DFT results

[DFT (r2SCAN)] lithium gallium disulfide (P3m1): density = 2.89 g/cm³, energy above competing phases = 163 meV/atom, cohesive energy = 3.61 eV/atom [lab value: LiGaS2 (Pna21): density = 2.94 g/cm³ (calculated X-ray density)]
[DFT (r2SCAN)] Nb4Ir3B6 (P-6m2), no spin: density = 11.52 g/cm³, cohesive energy = 6.97 eV/atom, states at Fermi level = 0.556 per eV per atom
[DFT (r2SCAN)] Al₃CuSi₂O₁₀ (Pca2₁), spin polarisation off: density = 3.48 g/cm³, cohesive energy = 5.99 eV/atom
[B3LYP] SnCd₇BeSi₇As₁₂P₄ (P1): density = 4.60 g/cm³, energy above competing phases = 39 meV/atom
[r²SCAN+rVV10] CsIn2Te4 (C2/m): density = 5.32 g/cm³, cohesive energy = 2.92 eV/atom
[DFT (r2SCAN)] Li4Ca3Ge2N6 (C2/m): density = 3.56 g/cm³, energy above competing phases = -35 meV/atom, cohesive energy = 4.09 eV/atom
[DFT (r2SCAN)] LaNb7Cr16 (P-43m): density = 7.50 g/cm³, energy above competing phases = 288 meV/atom, cohesive energy = 4.08 eV/atom, states at Fermi level = 0.91 per eV per atom
[DFT (r2SCAN)] YBiMg2O6 (R3): density = 6.03 g/cm³, energy above competing phases = 25 meV/atom, cohesive energy = 5.18 eV/atom